DFT results

wz-GaN:Zn,Ta with 33.3% Zn and 16.7% Ta as percentages of all cation sites, zero external stress, single Ga₂₄Zn₁₆Ta₈N₄₈ SQS cell, lowest-lying free (unconstrained) switching path found, 48-f.u. cell by r2SCAN+rVV10 => volume per cation at the transition state 24.50 Å3, axial ratio c/a of the saddle-point configuration 1.619, calculated VBM–CBM gap (at the transition state) 1.61 eV
orthorhombic Pca2_1 Hf₀.₅Zr₀.₅O₂ with Y and Sc on 6.25% and 6.25% of the cation sites and compensating V_O on 3.12% of the O sites, fully relaxed, single Hf₁₄Zr₁₄Y₂Sc₂O₆₂ SQS by r2SCAN+rVV10 (remark: the polar phase is strongly distorted) => V per cation 33.69 Å3, mean polar shift of the anions from ideal fluorite positions 0.165 Å